DFT results

We ran TASK on a Si dangling bond (backed by three N) with P in place of the Si near the interface of SiO2 on Si3N4 (6.8 Å into the amorphous Si3N4 from interface 1) (remark: one site in one model; the same calculation in HSE06 missed its lab check) and found that its defect level (+2/0) above E_V of a-Si3N4 is 1.20 eV and its defect level (0/-2) above E_V of a-Si3N4 is 2.78 eV.